Calculated properties

Crystal; Symmetry; Method; Remark; Magnetic moment [μB/atom]
PbTi2O6; Pbcn; HSE06; -; 0.0
BaSr2O3; P-3m1; PBE0; -; 0.0
BaSrIr; P21/m; r2SCAN+rVV10; the magnetic order is undecided; 0.1
ZnNiSi2O6; C2/c; r2SCAN+U; -; 0.0
PrInTe2; R-3m; r2SCAN+rVV10; 4f moments left out; 0.0
Y3SbTe2; C2/m; r2SCAN+rVV10; -; 0.0
Hg8Zn3RuTe12; P1; r2SCAN+rVV10; -; 0.0
InSbO4; P2/c; r²SCAN; -; 0.0
Sr2Pt7Ga12; P-6; BEEF-vdW; -; 0.0
Bi2O2(TeO3); Aem2; HSEsol; -; 0.0
Pr4Mg3Rh2; P2/m; r²SCAN; 4f moments left out; 0.0
Ba2NbVO6; I4/mmm; HSE06; -; 0.0
Na3BiMg2O6; C2/m; r²SCAN; -; 0.0
Nb3Al2O; P4132; r²SCAN; -; 0.0
CaAgGe; C2/m; r²SCAN; -; 0.0
RbHf2Sb3O12; R-3c; PBE0; -; 0.0
Ca2GaSnN; P21/m; r²SCAN; -; 0.0
TaRuPd2; P4/mmm; r²SCAN; -; 0.0
Ba12Sr3CaTi16O48; I4mm; r2SCANh; -; 0.0
ErCo2Si2; I4/mmm; r²SCAN; 4f moments left out; 0.0
L12 ScPt3; Pm-3m; r²SCAN; -; 0.0
SnGeO4; I41md; HSE06; -; 0.0
LuScO3; P63cm; r²SCAN; -; 0.0
AgIn16Ge16Te47; P1; r2SCAN+rVV10; -; 0.0
rock-salt CdTe; Fm-3m; r2SCAN+rVV10; -; 0.0
Cd3TeS2; Cmc21; r2SCAN+rVV10; -; 0.0
Y2Co2Al; Immm; vdW-DF-cx; -; 0.0
Th5AsSe4; Immm; r²SCAN; -; 0.0
Ca8Mn8ZrSi7O32; Cm; HSE06; -; 0.0
RuIr2Si2; P-6m2; r²SCAN; -; 0.0
Zn3PI2Br; Pm; r2SCAN+rVV10; -; 0.0
Be2Sn2AsP3; C2; r2SCAN+rVV10; -; 0.0